DFT results

LAK ΔSCF on r2SCAN geometries run on amorphous ternary oxide containing indium and zinc in a mole ratio of 1 to 3, Zn atom (with a share of the trapped electrons; neighbours O at 1.98, 2.04 and 2.07 Å; nearest metal Zn at 2.60 Å; 1.79 Å from the defect) at an O vacancy (charge 0; the missing O was bonded to 1 In and 3 Zn; nearest metals Zn at 1.8 Å, Zn at 1.8 Å, Zn at 1.8 Å, In at 2.2 Å and Zn at 3.1 Å) (remark: not checked against measurements; a learned potential made the glass; includes a lasting rearrangement of the glass) finished: Zn 2p core-level shift (CLS) from the mean Zn binding energy in the pristine film = 0.15 eV
HSE06 ΔSCF on r2SCAN geometries run on amorphous In-Ga-Zn oxide (In:Ga:Zn = 2:1:1), Zn atom (neighbours O at 1.92 and 1.93 Å; H at 1.64 and 1.65 Å; nearest metal In at 2.85 Å; 1.54 Å from the defect) at an O vacancy holding two H (charge 0; as two H on metals; the missing O was bonded to 1 In, 1 Ga and 1 Zn; nearest metals Zn at 1.5 Å, Ga at 2.0 Å, In at 2.2 Å, Ga at 2.8 Å and Zn at 3.7 Å) (remark: not checked against measurements; a learned potential made the glass) finished: Zn 2p core-level shift (CLS) from the mean Zn binding energy in the pristine film = 0.38 eV
r2SCAN ΔSCF run on amorphous ternary oxide containing gallium and zinc in a mole ratio of 1 to 5, Zn atom (neighbours O at 1.90, 1.96, 2.01 and 2.10 Å; nearest metal Ga at 2.95 Å; 2.63 Å from the defect) at interstitial H (charge +1; as a hydroxyl; nearest metals Zn at 2.4 Å, Zn at 2.6 Å, Zn at 2.6 Å, Zn at 3.0 Å and Ga at 3.0 Å) (remark: not checked against measurements; a learned potential made the glass; without the cell's charged background, about 0.2 eV higher per unit of positive charge) finished: Zn 2p core-level shift (CLS) from the mean Zn binding energy in the pristine film = 0.07 eV
LAK ΔSCF on r2SCAN geometries run on amorphous In-Ga-Zn oxide (In:Ga:Zn = 1:2:1), Zn atom (neighbours O at 1.94, 2.01, 2.05 and 2.06 Å; nearest metal Zn at 2.99 Å), defect-free, quenched sample 2 (remark: not checked against measurements; a learned potential made the glass) finished: Zn 2p core-level shift (CLS) from the mean Zn binding energy in the pristine film = 0.22 eV
LAK ΔSCF on r2SCAN geometries run on amorphous 1:3:2 indium-gallium-zinc oxide, Zn atom (neighbours O at 1.92, 1.95, 1.98 and 2.01 Å; nearest metal Ga at 3.01 Å; 3.26 Å from the defect) at an O vacancy (charge +2; the missing O was bonded to 1 In, 1 Ga and 1 Zn; nearest metals Zn at 2.4 Å, In at 2.5 Å, Ga at 2.8 Å, Zn at 3.1 Å and Zn at 3.3 Å) (remark: not checked against measurements; a learned potential made the glass; without the cell's charged background, about 0.2 eV higher per unit of positive charge) finished: Zn 2p core-level shift (CLS) from the mean Zn binding energy in the pristine film = -0.59 eV
HSE06 ΔSCF on r2SCAN geometries run on amorphous-phase InGaZnO4, Zn atom (neighbours O at 1.90, 1.96 and 2.10 Å; H at 1.72 Å; nearest metal Zn at 2.94 Å; 1.72 Å from the defect) at an O vacancy holding one H (charge -1; as H on metal; the missing O was bonded to 3 In and 1 Zn; nearest metals In at 2.1 Å, Zn at 2.3 Å, In at 2.5 Å, In at 2.8 Å and Ga at 3.0 Å) (remark: not checked against measurements; a learned potential made the glass; it may ionize in a larger cell; metals trap two of the electrons, and in HSE06 such forms are almost never as stable as charge +1; includes a lasting rearrangement of the glass; without the cell's charged background, about 0.2 eV higher per unit of positive charge) finished: Zn 2p core-level shift (CLS) from the mean Zn binding energy in the pristine film = 0.22 eV
r2SCAN ΔSCF run on amorphous 1:1:4 indium-gallium-zinc oxide, Zn atom (neighbours O at 1.92, 2.00 and 2.12 Å; H at 1.63 Å; nearest metal Ga at 2.93 Å; 1.64 Å from the defect) at an O vacancy holding one H (charge -1; as H on metal; the missing O was bonded to 1 In, 1 Ga and 2 Zn; nearest metals Zn at 1.6 Å, In at 1.6 Å, Zn at 2.1 Å, Zn at 2.4 Å and Ga at 2.9 Å) (remark: not checked against measurements; a learned potential made the glass; it may ionize in a larger cell; metals trap two of the electrons, and in HSE06 such forms are almost never as stable as charge +1; without the cell's charged background, about 0.2 eV higher per unit of positive charge) finished: Zn 2p core-level shift (CLS) from the mean Zn binding energy in the pristine film = 0.61 eV
r2SCAN ΔSCF run on amorphous 1:1:2 indium-gallium-zinc oxide, Zn atom (neighbours O at 1.95, 2.00 and 2.03 Å; H at 1.69 Å; nearest metal In at 2.85 Å; 1.69 Å from the defect) at interstitial H (charge -1; as H on metal; nearest metals Zn at 1.7 Å, In at 1.9 Å, Ga at 2.9 Å, Zn at 3.4 Å and Zn at 3.5 Å) (remark: not checked against measurements; a learned potential made the glass; usually not the lowest form at this charge; without the cell's charged background, about 0.2 eV higher per unit of positive charge) finished: Zn 2p core-level shift (CLS) from the mean Zn binding energy in the pristine film = 0.38 eV
HSE06 ΔSCF on r2SCAN geometries run on amorphous ternary oxide containing indium and zinc in a mole ratio of 1 to 1, Zn atom (with a share of the trapped electrons; neighbours O at 1.82, 1.87 and 1.90 Å; nearest metal Zn at 2.89 Å; 3.33 Å from the defect) at an O vacancy (charge 0; the missing O was bonded to 3 In and 1 Zn; nearest metals Zn at 1.8 Å, In at 2.0 Å, In at 2.5 Å, In at 2.7 Å and Zn at 2.8 Å) (remark: not checked against measurements; a learned potential made the glass) finished: Zn 2p core-level shift (CLS) from the mean Zn binding energy in the pristine film = 0.32 eV
r2SCAN ΔSCF run on alpha-aluminum(III) oxide (R-3c), H_{i}–Zn_{Al} center, charge 0, atom: Zn with 6 O at 1.85 to 2.40 Å, part of the defect (remark: such values missed their lab check, which had only other elements) finished: Zn 2p core-level binding energy shift relative to substitutional Zn on the Al site in charge state -1 = 0.90 eV, initial-state term of ΔEB(Zn 2p) (reference: Zn on the Al site, defect charge -1) = 1.02 eV, core-hole screening contribution to the Zn 2p binding-energy shift with respect to substitutional Zn_Al with charge -1 = -0.12 eV
HSE06 ΔSCF on r2SCAN geometries run on amorphous 5:1:3 indium-gallium-zinc oxide, Zn atom (with a share of the trapped electrons; neighbours O at 1.98, 2.06, 2.09 and 2.22 Å; nearest metal In at 2.55 Å; 2.3 Å from the defect) at an O vacancy holding one H (charge -1; as H on metal; the missing O was bonded to 2 In, 1 Ga and 1 Zn; nearest metals Ga at 2.0 Å, In at 2.2 Å, In at 2.2 Å, Zn at 2.3 Å and In at 3.4 Å) (remark: not checked against measurements; a learned potential made the glass; it may ionize in a larger cell; metals trap two of the electrons, and in HSE06 such forms are almost never as stable as charge +1; without the cell's charged background, about 0.2 eV higher per unit of positive charge) finished: Zn 2p core-level shift (CLS) from the mean Zn binding energy in the pristine film = -0.47 eV
LAK ΔSCF on r2SCAN geometries run on amorphous 2:1:3 indium-gallium-zinc oxide, Zn atom (with a share of the trapped electrons; neighbours O at 1.94, 2.03 and 2.05 Å; nearest metal In at 2.80 Å; 1.71 Å from the defect) at an O vacancy (charge 0; the missing O was bonded to 1 In, 1 Ga and 2 Zn; nearest metals Zn at 1.7 Å, In at 1.7 Å, Ga at 2.0 Å, Zn at 2.4 Å and Zn at 3.5 Å) (remark: not checked against measurements; a learned potential made the glass; it may ionize in a larger cell; includes a lasting rearrangement of the glass) finished: Zn 2p core-level shift (CLS) from the mean Zn binding energy in the pristine film = 0.08 eV
HSE06 ΔSCF on r2SCAN geometries run on amorphous In-Ga-Zn oxide (In:Ga:Zn = 5:1:6), Zn atom (neighbours O at 1.92, 1.94, 1.97 and 2.03 Å; nearest metal Zn at 2.89 Å; 2.39 Å from the defect) at interstitial H (charge +1; as a hydroxyl; nearest metals Zn at 2.4 Å, Zn at 2.6 Å, In at 2.7 Å, In at 2.9 Å and Zn at 3.0 Å) (remark: not checked against measurements; a learned potential made the glass; without the cell's charged background, about 0.2 eV higher per unit of positive charge) finished: Zn 2p core-level shift (CLS) from the mean Zn binding energy in the pristine film = 0.09 eV
r2SCAN ΔSCF run on amorphous In-Ga-Zn oxide (In:Ga:Zn = 4:2:3), metal with a share of the trapped electrons at an O vacancy holding one H (charge -1; with two electrons trapped on metals) (remark: not checked against measurements; a learned potential made the glass; without the cell's charged background, about 0.2 eV higher per unit of positive charge; most sites may ionize in a larger cell; most sites are probably less stable than at charge +1) finished: mean Zn 2p core-level binding-energy shift over 4 Zn sites (relative to the Zn mean in the defect-free film) = -0.12 eV, ΔEB(Zn 2p) relative to the Zn average in the defect-free film (minimum of 4 Zn sites) = -0.31 eV, Eb(Zn 2p, highest of 4 Zn sites) − Eb(Zn 2p, defect-free film mean) = 0.18 eV
HSE06 ΔSCF on r2SCAN geometries run on diamond cubic elemental silicon (Fd-3m), Zn_{Si}–Bi_{Si} center, charge -1, atom: Zn with 3 Si at 2.32 Å and 1 Bi at 2.65 Å, part of the defect (remark: such values missed their lab check, which had only other elements; one k-point can split like atoms by about 0.3 eV) finished: Zn 2p core-level binding energy shift relative to substitutional Zn on the Si site in charge state -2 = 0.67 eV
LAK ΔSCF on r2SCAN geometries run on amorphous ternary oxide containing indium and zinc in a mole ratio of 1 to 5, Zn atom (neighbours O at 1.91, 1.96 and 2.00 Å; H at 1.70 Å; nearest metal Zn at 2.84 Å; 1.7 Å from the defect) at an O vacancy holding two H (charge +2; as one H on metal and a hydroxyl; the missing O was bonded to 1 In and 3 Zn; nearest metals Zn at 1.9 Å, Zn at 2.2 Å, In at 2.3 Å, Zn at 2.8 Å and Zn at 3.1 Å) (remark: not checked against measurements; a learned potential made the glass; without the cell's charged background, about 0.2 eV higher per unit of positive charge) finished: Zn 2p core-level shift (CLS) from the mean Zn binding energy in the pristine film = 0.29 eV
r2SCAN ΔSCF run on wurtzite zinc monoxide, point defect Mo_{Zn}, charge +4, atom: Zn with 4 O at 1.90 to 2.37 Å, 3.3 Å from the defect (remark: such values missed their lab check, which had only other elements) finished: Zn 2p core-level shift (CLS) referenced to the ideal bulk crystal = 2.05 eV, initial-state Zn 2p binding-energy shift with respect to the pristine crystal = 2.15 eV, final-state term of the Zn 2p CLS (referenced to the defect-free bulk) = -0.10 eV
HSE06 ΔSCF on r2SCAN geometries run on amorphous 3:1:2 indium-gallium-zinc oxide, Zn atom (with a share of the trapped electrons; neighbours O at 1.98, 1.99 and 2.04 Å; nearest metal Ga at 2.42 Å; 2.37 Å from the defect) at interstitial H (charge -1; as a hydroxyl; nearest metals Zn at 2.4 Å, Zn at 2.4 Å, Zn at 2.5 Å, In at 2.8 Å and In at 2.9 Å) (remark: not checked against measurements; a learned potential made the glass; metals trap two of the electrons, and in HSE06 such forms are almost never as stable as charge +1; without the cell's charged background, about 0.2 eV higher per unit of positive charge) finished: Zn 2p core-level shift (CLS) from the mean Zn binding energy in the pristine film = -0.21 eV
HSE06 ΔSCF on r2SCAN geometries run on amorphous In-Ga-Zn oxide (In:Ga:Zn = 2:1:2), Zn atom (neighbours O at 1.93, 1.96, 2.03 and 2.06 Å; nearest metal Zn at 2.97 Å; 2.26 Å from the defect) at an O vacancy (charge +2; the missing O was bonded to 1 In, 1 Ga and 1 Zn; nearest metals Zn at 2.3 Å, Ga at 2.7 Å, In at 3.0 Å, In at 3.1 Å and Ga at 3.4 Å) (remark: not checked against measurements; a learned potential made the glass; without the cell's charged background, about 0.2 eV higher per unit of positive charge) finished: Zn 2p core-level shift (CLS) from the mean Zn binding energy in the pristine film = 0.13 eV
LAK ΔSCF on r2SCAN geometries run on amorphous 3:1:1 indium-gallium-zinc oxide, Zn atom (neighbours O at 1.91, 1.97, 1.99 and 2.03 Å; nearest metal Ga at 2.89 Å), defect-free, quenched sample 1 (remark: not checked against measurements; a learned potential made the glass) finished: Zn 2p core-level shift (CLS) from the mean Zn binding energy in the pristine film = -0.15 eV
HSE06 ΔSCF run on amorphous HfO2 on an amorphous InGa3Zn2O8 substrate, Zn atom (bonded to 4 O at 1.88 to 2.13 Å; 2.2 Å from the defect's centre; 4.3 Å into the amorphous InGa3Zn2O8 from the interface) at an O vacancy (charge +2; 2.5 Å into the amorphous InGa3Zn2O8 from the interface) in a stack (remark: atoms' shifts narrowly missed their lab check; one small model of the interface; includes a wider rearrangement of the stack) finished: Zn 2p BE shift vs. the same atom without the defect = 1.06 eV